Simulation summary

1. RaSrSTe [R3m]: DFT-r2SCAN (remark: without LO-TO splitting) highest optical phonon frequency at Γ 178 1/cm
2. β-NNbO: DFT-PBEsol Voigt–Reuss–Hill shear modulus 124.4 GPa, aggregate Young's modulus Y (VRH) 323.0 GPa, Poisson's ratio (Hill) 0.298, longitudinal acoustic velocity (polycrystalline average) 8.188 km/s, isotropic aggregate V_S 4.390 km/s
3. Ba2SiGeO6 [P21]: DFT-PBEsol isotropic aggregate V_S 2.391 km/s, Debye temperature from elastic constants 313.6 K, hole conductivity effective mass (directional harmonic mean) 5.031 m_e
4. AgGa₂Pd₂Y [P3̄m1, No. 164]: r2SCAN+SOC average DOS within approximately ±0.2 eV of the Fermi level 0.413 states/eV per atom
5. Al₂HfTa [P4/mmm, No. 123]: OFR2 (remark: doubtful) mean Fermi velocity ⟨v_F⟩ 5.348 10⁵ m/s
6. Ta2Nb2NiPd [P4mm]: HISS theoretical energy band gap 0.00 eV
7. MoNbPd [P4/nmm, No. 129], (001)-plane biaxial strain: +2%: DFT-PBEsol lowest q = 0 optical phonon frequency ν_opt (minus sign if imaginary) 97.33 1/cm
8. ordered Mg₀.₂₅Cd₀.₂₅Zn₀.₅Te [P4̄2m, No. 111]: DFT-PBEsol theoretical smallest direct gap 1.211 eV
9. InSSbSeTe [Pm, No. 6]: r2SCAN+D3(BJ) conduction-band effective mass 0.20 m_e
10. C₂Ta₂TiW [Pm, No. 6]: PET-OMat-S (machine-learned potential) ΔE_f -0.56 eV atom⁻¹
11. InGa3P2Sb2 [P3m1], +1.5% biaxial strain in the (0001) plane: PET-OMat-S (machine-learned potential) lowest q = 0 optical phonon frequency ν_opt (minus sign if imaginary) 35.22 1/cm
12. paramontroseite vanadium dioxide, under +5.4% shear between [001] and [100]: r2SCAN+SOC average DOS within approximately ±0.4 eV of the Fermi level 0.417 states/eV per atom, largest on-site spin moment 1.109 μB, largest magnitude of the atomic orbital moment μ_L 0.020 μB
13. HfCu [P4/nmm]: DFT-PBEsol elastic constant C13 116.4 GPa, elastic constant C33 199.6 GPa, elastic constant C44 76.35 GPa, Poisson's ratio (Hill) 0.307, longitudinal acoustic velocity (polycrystalline average) 4.241 km/s, isotropic aggregate V_S 2.236 km/s
14. CuSn₃Sr₂ [Cm, No. 8]: DFT-r2SCAN EPC constant λ 0.814, electron mean free path (EMFP) at 300 K 2.673 nm
15. MgCd4SeTe4 [Imm2]: r2SCAN+SOC hole conductivity effective mass (directional harmonic mean) 0.232 m_e
16. C₄HfSiZr₂ [P3m1, No. 156]: DFT-r2SCAN lowest q = 0 optical phonon frequency ν_opt (minus sign if imaginary) 53.04 1/cm, κ_l,avg (300 K) 29.25 W m⁻¹ K⁻¹, lattice thermal conductivity κ_⊥ (normal to c) at 300 K 37.89 W m⁻¹ K⁻¹, κ_l,avg (300 K, no isotope scattering) 31.14 W m⁻¹ K⁻¹
17. LaLu2Cu [P4mm]: DFT-PBEsol ΔE_f -0.03 eV atom⁻¹
18. Bi₂Cu₂Zr [P3̄m1, No. 164]: DFT-HSE06 cell volume per atom 24.0 Å³ per atom
19. ZrS₂ (zirconium(IV) sulfide) [P6₃mc, No. 186], (0001)-plane biaxial strain: -4.5%: BEEF-vdW total energy per atom referenced to zero strain 49.55 meV atom⁻¹, mean in-plane normal stress in the tension-positive convention -7.542 GPa
20. VSnS3Te [P3m1]: r2SCAN+rVV10 ΔE_f -0.58 eV atom⁻¹
21. Bi₂GeSeTe₃ [R3m, No. 160]: r2SCAN+rVV10 (remark: doubtful: the gap is so narrow that the bands may be inverted) hole conductivity effective mass (directional harmonic mean) 0.280 m_e
22. CdPb₃Te₄ [Pmmm, No. 47], (001)-plane biaxial strain: -1%: PET-OMAD-S (machine-learned potential) total energy per atom referenced to zero strain 1.547 meV atom⁻¹, mean in-plane normal stress in the tension-positive convention -0.794 GPa
23. cubic dicalcium silicide, +4.5% axial strain along [001] at fixed cross-section: WC theoretical energy band gap 0.71 eV [experimental value: unstrained Ca2Si (Pnma): band gap 0.9 eV (298 K, from conductivity slope or optical absorption edge, not stated which)]
24. ordered Sc₀.₅In₀.₅N [Pmmn, No. 59], uniaxial strain ε = -3% along [001]: DFT-PBEsol lowest q = 0 optical phonon frequency ν_opt (minus sign if imaginary) 122.8 1/cm, κ_l,avg (300 K) 12.97 W m⁻¹ K⁻¹, κ_l,avg (300 K, no isotope scattering) 12.98 W m⁻¹ K⁻¹